DFT results

At the r2SCAN level, Mo₇V (P4/mmm, no. 123) shows a ΔHf of -0.06 eV atom⁻¹. At the r2SCAN level, Ca₂Ge₂O₁₀TiZr (P1̄, no. 2) shows a crystal density of 4.30 g cm⁻³, a ΔE vs. competing phases of 6 meV/atom and a cohesive energy of 6.06 eV atom⁻¹. According to r2SCAN, CeRhRu (Imma, no. 74) has a magnetic moment per atom of 0.00 μ_B/atom. According to the study of adsorption in BEEF-vdW (on RPBE's structures), the (110) surface of CuAl2-type AgIn₂ has a σ_BEEF-vdW(ΔE_ads(O)) of 0.33 eV, a BEEF-vdW ensemble spread in ΔE_ads(OOH) of 0.28 eV and a BEEF-vdW error estimate for the adsorption energy of O relative to that of OOH of 0.19 eV.